Computed values

formula; symmetry; case; functional; remark; substitution energy [eV]
Pd9Al2Bi; P4/mmm; Sn substituting for Bi, 1 in 4; rev-vdW-DF2; doubtful: it includes the strain energy of another functional's geometry; -1.10
monoclinic Pb5MgSSe5; P2/m; phosphorus-for-selenium substitution (P_Se) (next to 6 Pb), on 1 of 10 sublattice sites; r2SCAN; -; 1.82
orthorhombic Al13Co4; Pnnm; gallium-for-aluminum substitution (Ga_Al) (site 8 of 15), on 1 of 78 sublattice sites; SOGGA11; doubtful: it includes the strain energy of another functional's geometry; 0.38
ZnAl2O4 spinel; Fd-3m; Ca substituting for Zn, 1 in 8; HSE06; doubtful: it includes the strain energy of another functional's geometry; -1.80
cubic Sc7Y; Fm-3m; lanthanum-for-yttrium substitution (La_Y), on 1 of 4 sublattice sites; r2SCAN; -; 0.04
FeSi-type cobalt monosilicide; -; copper-for-silicon substitution (Cu_Si), on 1 of 16 sublattice sites; vdW-DF-cx; doubtful: it includes the strain energy of another functional's geometry; 1.93
tetragonal Al4Ni3Co2Ti; P4mm; zinc-for-aluminum substitution (Zn_Al) (site 3 of 4), on 1 of 16 sublattice sites; PBEsol; -; 0.79
trigonal Ga6P5As; P31m; germanium-for-phosphorus substitution (Ge_P) (site 1 of 2), on 1 of 15 sublattice sites; PET-MAD-S 1.6 (machine-learned potential); -; 1.60
orthorhombic dicalcium cuprate; Immm; tellurium-for-copper substitution (Te_Cu), on 1 of 5 sublattice sites; PET-OMat-S (machine-learned potential); -; 1.33
HfTi5AlC3; R3m; Zr substituting for Hf, 1 in 4; PBEsol; -; -0.01
tetragonal Pt9Mg2Sb; P4/mmm; cadmium-for-magnesium substitution (Cd_Mg), on 1 of 8 sublattice sites; PBEsol; -; 1.61
full-Heusler AlFeCo2; -; manganese-for-cobalt substitution (Mn_Co), on 1 of 16 sublattice sites; HSE06; -; 0.87